DFT results

r2SCAN predicts that Ag₃Mg₂P₅O₁₆ (P2/c) has a shortest P–O bond length of 1.49 Å, a shortest Mg–O bond length of 2.03 Å and a shortest Ag–O bond length of 2.35 Å.

r2SCAN+rVV10 gives BaZnOTe (Cmcm) a shortest Zn–O bond length of 1.99 Å, a shortest Zn–Te bond length of 2.60 Å and a shortest Ba–O bond length of 2.92 Å.

r2SCAN+rVV10 predicts that PH₄Br (P4/nmm) has a shortest P–H bond length of 1.41 Å and a shortest H–Br bond length of 2.60 Å.

r2SCAN+rVV10 gives Rb₃Pb₂USe₆ (C2/m) a shortest U–Se bond length of 2.78 Å, a shortest Pb–Se bond length of 3.07 Å and a shortest Rb–Se bond length of 3.36 Å.

r2SCAN gives La₄Pt₂Bi (Cmcm) a shortest La–Pt bond length of 2.91 Å and a shortest La–Bi bond length of 3.30 Å.

r2SCAN gives MoNi₁₄Rh (Amm2) a minimum Ni–Ni interatomic distance of 2.46 Å, a shortest Ni–Rh bond length of 2.49 Å and a shortest Mo–Ni bond length of 2.50 Å.

r2SCAN predicts that Ag₂HfS₃ (Cmce) has a shortest Ag–S bond length of 2.53 Å and a shortest Hf–S bond length of 2.55 Å.

r2SCAN+rVV10 gives SnS (R3m) a shortest Sn–S bond length of 2.77 Å.

r2SCAN+rVV10 gives Sr₃GaAs₃ (Pnma) a shortest Ga–As bond length of 2.48 Å, a shortest Sr–Ga bond length of 3.10 Å and a shortest Sr–As bond length of 3.13 Å.

r2SCAN predicts that Co₂As (Fm-3m) has a shortest Co–As bond length of 2.31 Å.

r2SCAN+rVV10 predicts that K2CeScSe4 (P2/m) has a shortest Sc–Se bond length of 2.76 Å, a shortest Ce–Se bond length of 2.95 Å and a shortest K–Se bond length of 3.21 Å.

r2SCAN gives HfTi₆Nb (Amm2) a shortest Ti–Nb bond length of 2.78 Å, a minimum Ti–Ti interatomic distance of 2.78 Å and a shortest Hf–Ti bond length of 2.85 Å.

r2SCAN gives Ca₆AuIn₂ (P4₂/mnm) a shortest Ca–Au bond length of 3.07 Å and a shortest Ca–In bond length of 3.29 Å.

r2SCAN+rVV10 gives C₁₂H₁₁NO₃S₂ (P-1) a shortest C–H bond length of 1.08 Å, a shortest C–O bond length of 1.22 Å, a shortest C–N bond length of 1.34 Å, a minimum C–C interatomic distance of 1.37 Å and a shortest C–S bond length of 1.73 Å.

r2SCAN predicts that Pd₂Cm₂O₇ (Fd-3m) has a shortest Pd–O bond length of 2.03 Å and a Cm–O nearest-neighbor distance of 2.24 Å.

r2SCAN+rVV10 predicts that SeS2 (P1) has a minimum S–S interatomic distance of 2.05 Å and a shortest Se–S bond length of 2.22 Å.

r2SCAN predicts that Y₄RuIn₃ (P4/mmm) has a shortest Y–Ru bond length of 2.98 Å and a shortest Y–In bond length of 3.24 Å.

r2SCAN+rVV10 predicts that CuSI (C2/m) has a minimum S–S interatomic distance of 2.02 Å, a shortest Cu–S bond length of 2.34 Å and a shortest Cu–I bond length of 2.62 Å.

r2SCAN predicts that RbLi2Mg2F7 (I4/mmm) has a shortest Mg–F bond length of 1.97 Å, a shortest Li–F bond length of 2.01 Å and a shortest Rb–F bond length of 2.83 Å.

r2SCAN gives Mg3ZrCu8 (P3m1) a minimum Cu–Cu interatomic distance of 2.43 Å, a shortest Mg–Cu bond length of 2.81 Å and a shortest Zr–Cu bond length of 2.88 Å.

r2SCAN gives TiGaSi (Cmcm) a minimum Si–Si interatomic distance of 2.46 Å, a minimum Ga–Ga interatomic distance of 2.57 Å and a shortest Ti–Si bond length of 2.60 Å.

r2SCAN+rVV10 gives La₂GaSiBr₂ (P3m1) a shortest Ga–Si bond length of 2.44 Å and a shortest La–Br bond length of 3.07 Å.

r2SCAN gives TbNiIn₂ (Cmcm) a shortest Ni–In bond length of 2.65 Å and a shortest Tb–Ni bond length of 2.93 Å.

r2SCAN+U+rVV10 predicts that EuMnI₄ (P2/m) has a shortest Mn–I bond length of 2.96 Å and a shortest Eu–I bond length of 3.20 Å.